1. hexagonal Hf-Cu-Sn compound HfCuSn [P6_3mc, hexagonal], uniaxial strain ∥ [1-100]: -2%: PBEsol DOS near EF (about ±0.2 eV) 0.392 states/eV per atom, energy relative to the unstrained structure 3.996 meV per atom, σ_uniaxial (tensile > 0) -3.566 GPa
2. cubic Ti-Ir-Bi compound Ti6IrBi [Pm-3, cubic], biaxially strained by +1.5% in the (001) plane, cell otherwise fixed: r2SCAN-L DOS near EF (about ±0.2 eV) 1.104 states/eV per atom
3. tetragonal titanium tantalum niobium nitride (TiTaNb2N4) [P4mm, tetragonal]: LDA DOS near EF (about ±0.2 eV) 0.440 states/eV per atom
4. rhombohedral Sc2SbSe [R-3m, rhombohedral]: HSE06 DOS near EF (about ±0.2 eV) 0.385 states/eV per atom, mean carrier speed at the Fermi energy 6.046 10⁵ m/s
5. Cu3Au-type TiPt3: MS-PBEl DOS near EF (about ±0.2 eV) 0.334 states/eV per atom, mean carrier speed at the Fermi energy 3.034 10⁵ m/s
6. hexagonal Hf4SnC2As [P-6m2, hexagonal]: LDA DOS near EF (about ±0.2 eV) 0.249 states/eV per atom
7. hexagonal W-Rh compound WRh3 [P6_3/mmc, hexagonal]: SOGGA DOS near EF (about ±0.2 eV) 0.722 states/eV per atom
8. cubic Rh-Cu compound RhCu2 [Fd-3m, cubic]: AM05 DOS near EF (about ±0.2 eV) 1.133 states/eV per atom, spin polarization around the Fermi energy -44.70 %, maximum local spin moment 0.451 Bohr magnetons
9. tetragonal ordered In0.5Al0.25Ga0.25S [I-42m, tetragonal]: vdW-DF DOS near EF (about ±0.2 eV) 0.134 states/eV per atom
10. tetragonal titanium vanadium germanide (TiVGe) [P4/nmm, tetragonal]: WC DOS near EF (about ±0.2 eV) 0.552 states/eV per atom
11. tetragonal gold magnesium gallium oxide (AuMg2GaO4) [I-42m, tetragonal]: PBEsol DOS near EF (about ±0.2 eV) 0.159 states/eV per atom
12. AuSn2 [Pnnm], +4.5% biaxial strain in the (010) plane, other dimensions held: r2SCAN DOS near EF (about ±0.2 eV) 0.482 states/eV per atom, energy relative to the unstrained structure 36.55 meV per atom, ⟨σ∥⟩ (tension positive) 4.309 GPa
13. hexagonal Ta4ZnGeC2 [P-6m2, hexagonal], lattice parameters set to V4ZnGeC2 values: rSCAN DOS near EF (about ±0.2 eV) 0.418 states/eV per atom
14. cubic Sc-Ru-Ni-Al compound ScRuNiAl [F-43m, cubic]: PBEsol DOS near EF (about ±0.2 eV) 0.268 states/eV per atom, mean carrier speed at the Fermi energy 3.557 10⁵ m/s, Hill shear modulus 82.90 GPa, Young's modulus (Voigt–Reuss–Hill average) 213.1 GPa, elastic tensor component C11 271.4 GPa, elastic tensor component C12 112.5 GPa
15. monoclinic Cu-Au-Ag compound CuAuAg4 [C2/m, monoclinic]: optB86b-vdW DOS near EF (about ±0.2 eV) 0.274 states/eV per atom
16. cubic Sc-Ru-Ni compound Sc2RuNi [Fm-3m, cubic]: SOGGA11 DOS near EF (about ±0.2 eV) 0.462 states/eV per atom, mean carrier speed at the Fermi energy 4.043 10⁵ m/s, Hill shear modulus 53.33 GPa, Young's modulus (Voigt–Reuss–Hill average) 139.1 GPa, elastic tensor component C11 190.6 GPa, elastic tensor component C12 82.60 GPa
17. D03-ordered triiron aluminide, biaxial ε∥ = +2%, (001) plane: HSE12s (remark: doubtful: the cells may be in different spin or electronic states, so their differences needn't come from the stated change) DOS near EF (about ±0.2 eV) 0.435 states/eV per atom, spin polarization around the Fermi energy -50.01 %, maximum local spin moment 3.304 Bohr magnetons, energy relative to the unstrained structure -43.88 meV per atom, ⟨σ∥⟩ (tension positive) -8.558 GPa; vs experimental value: unstrained Fe3Al (D03, Fm-3m): ordered moment 2.14 μB (for Fe, the other Fe site, not Fe1)
18. Ti5VC3 [P31m]: TPSS DOS near EF (about ±0.2 eV) 1.041 states/eV per atom
19. ZrPtNi4 [F-43m], at 2.5 GPa: PBEsol DOS near EF (about ±0.2 eV) 1.047 states/eV per atom
20. hexagonal zirconium rhodium gallium germanide (Zr3RhGa3Ge2) [P-62m, hexagonal]: PBEsol DOS near EF (about ±0.2 eV) 0.738 states/eV per atom, elastic tensor component C11 138.8 GPa, elastic tensor component C12 145.3 GPa, elastic tensor component C13 120.5 GPa, elastic tensor component C33 205.8 GPa, elastic tensor component C44 49.14 GPa
21. CaAgZnAl2 [Imm2]: HSE06 DOS near EF (about ±0.2 eV) 0.373 states/eV per atom
22. orthorhombic W-Mo-Ir-Co compound WMoIrCo [Pmmm, orthorhombic]: r2SCAN+rVV10 DOS near EF (about ±0.2 eV) 0.497 states/eV per atom, mean carrier speed at the Fermi energy 6.354 10⁵ m/s
23. trigonal Co-Cu-In compound CoCu2In2 [P3m1, trigonal]: optPBE-vdW DOS near EF (about ±0.2 eV) 0.780 states/eV per atom, spin polarization around the Fermi energy -36.29 %, maximum local spin moment 0.733 Bohr magnetons
24. trigonal Nb-Ta-Mo compound Nb4Ta3Mo2 [P-3m1, trigonal]: MS-PBEl DOS near EF (about ±0.2 eV) 1.025 states/eV per atom
25. cubic Pd-In compound PdIn [Pm-3m, cubic], biaxial ε∥ = +1%, (111) plane: TM DOS near EF (about ±0.2 eV) 0.329 states/eV per atom, mean carrier speed at the Fermi energy 10.47 10⁵ m/s, energy relative to the unstrained structure 2.145 meV per atom, ⟨σ∥⟩ (tension positive) 2.212 GPa
26. orthorhombic Pt-Ag compound Pt3Ag [Cmmm, orthorhombic]: r2SCAN+SOC DOS near EF (about ±0.2 eV) 0.826 states/eV per atom, mean carrier speed at the Fermi energy 4.578 10⁵ m/s
27. hexagonal palladium silicide (Pd2Si3) [P6_3/mmc, hexagonal], uniaxial strain ∥ [0001]: +1.2%: PBEsol DOS near EF (about ±0.2 eV) 0.285 states/eV per atom, energy relative to the unstrained structure 1.461 meV per atom, σ_uniaxial (tensile > 0) 2.364 GPa
28. hexagonal V2CPb [P6_3/mmc, hexagonal]: AM05 DOS near EF (about ±0.2 eV) 0.618 states/eV per atom
29. MoCu2Au2 [P-3m1], on the lattice of MoPd2Au2: HSE06 DOS near EF (about ±0.2 eV) 0.463 states/eV per atom
30. rhombohedral chromium boride (CrB3) [R-3m, rhombohedral]: PBEsol (remark: doubtful: the average over energy may be far from the value at the Fermi level itself, and can even change the other way) DOS near EF (about ±0.2 eV) 0.192 states/eV per atom
31. tetragonal yttrium zirconium phosphide (Y2ZrP3) [I4/mmm, tetragonal], biaxial ε∥ = +1%, (001) plane: PBEsol DOS near EF (about ±0.2 eV) 0.263 states/eV per atom, energy relative to the unstrained structure 3.506 meV per atom, ⟨σ∥⟩ (tension positive) 2.722 GPa
32. hexagonal magnesium yttrium palladium silicide (Mg3Y3PdSi2) [P-62m, hexagonal]: PBEsol (remark: doubtful: the average over energy may be far from the value at the Fermi level itself, and can even change the other way) DOS near EF (about ±0.2 eV) 0.415 states/eV per atom